Calculated properties

crystal  symmetry  system  theory  result
GaIr7  Fm-3m  -  M11-L  density of states within about 0.4 eV of the Fermi level 0.642 states/eV per atom
Hf3CuC  Cmcm  -  GGA-PBEsol  bulk modulus 159 GPa
filled skutterudite Ge12Pt4Sr  -  Si(Ge) defect, 1 in 24  r2SCAN meta-GGA  substitution energy -0.05 eV
scheelite-type CaMoO4  I41/a  Se substituting for O, 1 in 16  HSE06 hybrid DFT  lattice constant a 5.464 Å; lattice constant c 11.75 Å; mean distance from the doped site to its nearest neighbour 2.295 Å; change in volume per atom 10.80 %